crystal	system	theory	remark	result
clean (0001) surface of ruthenium	reaction Ta(NtBu)(NMe2)3 → C10H26N4Ta* + H* (by C-H scission; Ta(NtBu)(NMe2)3 = (tert-butylimido)tris(dimethylamido)tantalum) at a full inhibitor layer of butanethiol (bound by BuSH → C4H9S* + ½ H2; 5.7 per nm²), less one molecule per cell,, 1.57 nm² periodic slab model	rev-vdW-DF2//r2SCAN+rVV10	not checked against measurements	energy of the adsorbed products relative to the separated reactants 1.53 eV
amorphous Al2O3 surface with an OH density of 7.2 nm⁻²	reaction O-H* + HfCl4 → O-HfCl3* + HCl at a full inhibitor layer of bis(dimethylamino)dimethylsilane (bound by SiMe2(NMe2)2 + H* → SiC4H12N* + C2H7N; 1.8 per nm²), at a gas pressure of 10 Pa, in a 1.11 nm² simulation cell	transition-state theory on HSE06-D3(BJ)//r2SCAN+rVV10	not checked against measurements; a lower path may exist; from a constrained structure, not a true saddle; one patch of a glass that a learned potential made; the slab has a lower form; the top may be a constrained point on the way into the layer; with estimated vibrations	base-10 logarithm of the unimolecular rate constant from the adsorbed state in s⁻¹ at 250 °C 1.1
amorphous HfO2 surface with an OH density of 6.7 nm⁻²	reaction [C6H5FN]* + HfCl4 → Cl* + [C6H5FN]HfCl3 at a full inhibitor layer of FC6H4NH2 (bound by FC6H4NH2 + OH* → C6H5NF* + H2O; 3.3 per nm²), 1.19 nm² periodic slab model	rev-vdW-DF2//r2SCAN+rVV10	not checked against measurements; one patch of a glass that a learned potential made	reaction energy to the fully separated products, referenced to the separated reactants 0.02 eV
clean (110) surface of tungsten	tris(methylcyclopentadienyl)yttrium adsorbed on a full inhibitor layer of (dimethylamino)trimethylsilane (bound by SiMe3(NMe2) → SiC5H14N* + ½ H2; 2.0 per nm²), less one molecule per cell,, at a gas pressure of 10 Pa, in a 1.48 nm² simulation cell	transition-state theory on optB88-vdW//r2SCAN+rVV10	not checked against measurements; with estimated vibrations	log10 θ_mol,eq (fractional, non-reactive) at 250 °C 0.0
amorphous WO3 with 4.1 OH per nm² (a model of tungsten's native oxide), carrying the product of O-H* + Ru(C6H6)(chd) → O-Ru(C6H6)(chd·H)*	reaction Ru(C6H6)(chd·H)* + H2 → RuH(C6H6)* + chd·H2, 1.46 nm² periodic slab model	HSE06-D3(BJ)//r2SCAN+rVV10	not checked against measurements; one patch of a glass that a learned potential made	reaction energy to the fully separated products, referenced to the separated reactants -0.12 eV
clean (111) surface of copper	reaction Ru(chd)(CO)3 → Ru(CO)3* + chd* (Ru(chd)(CO)3 = tricarbonyl(1,3-cyclohexadiene)ruthenium) at a full inhibitor layer of pyridine (bound by pyridine → C5H4N* + ½ H2; 4.7 per nm²), at a gas pressure of 10 Pa, in a 1.48 nm² simulation cell	transition-state theory on rev-vdW-DF2//r2SCAN+rVV10	not checked against measurements; a surface atom is drawn up, over an unknown barrier; from a constrained structure, not a true saddle; with estimated vibrations	base-10 logarithm of the unimolecular rate constant from the adsorbed state in s⁻¹ at 250 °C -18.7
wz-CoO(0001) with 5.7 bridging OH nm⁻², as a model of the native oxide on cobalt	reaction O-H* + Ru(tmm)(CO)3 → O-Ru(CO)3(tmm·H)* (Ru(tmm)(CO)3 = tricarbonyl(trimethylenemethane)ruthenium) at a full inhibitor layer of aniline (bound by aniline + OH* → C6H6N* + H2O; 3.6 per nm²), at a gas pressure of 10 Pa, in a 1.40 nm² simulation cell	transition-state theory on rev-vdW-DF2//r2SCAN+rVV10	not checked against measurements; an upper limit; from a constrained structure, not a true saddle; the final products' energy is unknown; the true top may be higher; this method nearly closes the oxide's gap; with estimated vibrations	log10 of the site-normalised net rate (s⁻¹) at 150 °C, parallel reactions not considered -28.0; log10 of the site-normalised net rate (s⁻¹) at 250 °C, parallel reactions not considered -22.8; log10 of the site-normalised net rate (s⁻¹) at 350 °C, parallel reactions not considered -19.2
NH2-terminated α-cristobalite SiO2(101) (4.9 NH2/nm²)	reaction N-H* + HfCp(NMe2)3 → N-Hf(NMe2)3* + CpH (HfCp(NMe2)3 = (cyclopentadienyl)tris(dimethylamido)hafnium), at a gas pressure of 10 Pa, in a 1.63 nm² simulation cell	transition-state theory on rev-vdW-DF2//r2SCAN+rVV10	this method missed its lab check on sticking probabilities; a higher saddle may lie on the way; a lower path may exist; the slab has a lower form; the surface is metastable, as it has a lower form; with estimated vibrations	base-10 logarithm of the unimolecular rate constant from the adsorbed state in s⁻¹ at 250 °C -4.1
bare TiN(100) slab	Mo(CO)6 adsorbed on a full inhibitor layer of methanesulfonic acid (bound by MeSO3H → CH3SO3* + ½ H2; 5.6 per nm²), at a gas pressure of 10 Pa, in a 1.78 nm² simulation cell	transition-state theory on optB88-vdW//r2SCAN+rVV10	not checked against measurements; with estimated vibrations	log10 θ_mol,eq (fractional, non-reactive) at 250 °C -8.9
amorphous Ta2O5 with 4.7 OH per nm², carrying the product of Ru(PhEt)(Et-chd) → RuC8H12* + C8H10* (and then C8H10 leaves to the gas)	reaction Ru(Et-chd)* + H2 → RuH(Et-chd·H)*, at a gas pressure of 10 Pa, in a 1.27 nm² simulation cell	transition-state theory on optB88-vdW//r2SCAN+rVV10	not checked against measurements; a barrierless path may exist; a lower path may exist; includes a rearrangement of the surface; one patch of a glass that a learned potential made; the path runs on past a lower product; the precursor's own reaction is doubtful; the product can fall back, so it assumes a further step that takes 1 s; the slab has a lower form; with estimated vibrations	log10 of the site-normalised net rate (s⁻¹) at 150 °C, parallel reactions not considered -19.2; log10 of the site-normalised net rate (s⁻¹) at 250 °C, parallel reactions not considered -17.7; log10 of the site-normalised net rate (s⁻¹) at 350 °C, parallel reactions not considered -16.7; log10 of the site-normalised net rate (s⁻¹) at 450 °C, parallel reactions not considered -16.0
H-passivated Si(110) with a single H bonded to every outermost Si atom	reaction Ge2H6 → GeH2(GeH3)* + H* (opening one of the surface's Si-Si bonds), at a gas pressure of 10 Pa, in a 1.25 nm² simulation cell	transition-state theory on r2SCAN+rVV10	this method missed its lab check on sticking probabilities; a higher saddle may lie on the way; other bonds change too	Ea(from adsorbed state, 250 °C) in the Arrhenius rate law 2.33 eV; log10 of the prefactor of the reaction from the adsorbed state in s⁻¹ at 250 °C 12.0; base-10 logarithm of the unimolecular rate constant from the adsorbed state in s⁻¹ at 250 °C -10.4; log10 of the rate constant of the reverse reaction in s⁻¹ at 250 °C -1.0; log10 of the forward turnover frequency in s⁻¹ at 250 °C, neglecting the reverse reaction -20.3
clean (111) surface of rhodium	MoO2Cl2 adsorbed on a full inhibitor layer of aniline (bound by aniline → C6H6N* + ½ H2; 3.0 per nm²), 0.99 nm² periodic slab model	transition-state theory on rev-vdW-DF2//r2SCAN+rVV10	not checked against measurements; its electronic state is in doubt; r2SCAN+rVV10's magnetism here may be an artefact; with estimated vibrations	activation energy for molecular desorption from the Arrhenius equation at 400 °C 0.74 eV; log10 of the first-order rate constant for molecular desorption in s⁻¹ at 250 °C 9.8; log10 of the first-order rate constant for molecular desorption in s⁻¹ at 400 °C 11.5; log10 of the first-order rate constant for molecular desorption in s⁻¹ at 550 °C 12.5
bare C54-TiSi2(001)	reaction C2H5O* + H2O → EtOH + OH* at a full inhibitor layer of ethanol (bound by EtOH → C2H5O* + H*; 5.1 per nm²), 1.57 nm² cell, gas at 10 Pa	transition-state theory on rev-vdW-DF2//r2SCAN+rVV10	r2SCAN+rVV10 missed its lab check on layers' densities and losses; a barrierless path may exist; other bonds change too; the loss may only thin the layer; the reference surface relaxed to a lower form; the saddle may be that of another motion; the slab has a lower form; the surface rearranged as it relaxed	log10 of the site-normalised net rate (s⁻¹) at 150 °C, parallel reactions not considered -0.8; log10 of the site-normalised net rate (s⁻¹) at 250 °C, parallel reactions not considered 0.2; log10 of the site-normalised net rate (s⁻¹) at 350 °C, parallel reactions not considered 0.9; log10 of the site-normalised net rate (s⁻¹) at 450 °C, parallel reactions not considered 1.3
amorphous InGaZnO4 surface with an OH density of 6.9 nm⁻²	reaction Hf(MeCp)2Me(OMe) → Hf(MeCp)2(OMe)* + Me* (with one of the surface's OH pulled off it and onto the Hf in the product's settled form, so that the unit has no bond to the surface; Hf(MeCp)2Me(OMe) = methoxo(methyl)bis(methylcyclopentadienyl)hafnium), 1.16 nm² periodic slab model	optB88-vdW//r2SCAN+rVV10	not checked against measurements; a product has no bond to the surface, and might desorb; one patch of a glass that a learned potential made; the slab has a lower form	E(adsorbed products) − E(separated reactants), with the surface annealed -2.68 eV
a-Si3N4 surface at coverages of 4.3 nm⁻² for F and 4.3 nm⁻² for NH	reaction N-H* + Mo(PhEt)2 → N-Mo(PhEt)(PhEt·H)* (Mo(PhEt)2 = bis(ethylbenzene)molybdenum), 1.16 nm² periodic slab model	optB88-vdW//r2SCAN+rVV10	r2SCAN+rVV10 missed its lab check on barriers; a lower path may exist; a structure isn't fully relaxed; its edge-sharing tetrahedra may be unusually reactive; one patch of a glass that a learned potential made; the slab has a lower form	apparent activation energy relative to the separated reactants 0.88 eV
bare NiAl(110) slab	reaction [C4H9S]* + MoO2Cl2 → Cl* + [C4H9S]MoO2Cl at a full inhibitor layer of butanethiol (bound by BuSH → C4H9S* + ½ H2; 6.5 per nm²), less one molecule per cell,, 0.92 nm² periodic slab model	r2SCAN+rVV10	not checked against measurements; the reference layer relaxed to a lower form	reaction energy to the fully separated products, referenced to the separated reactants 0.24 eV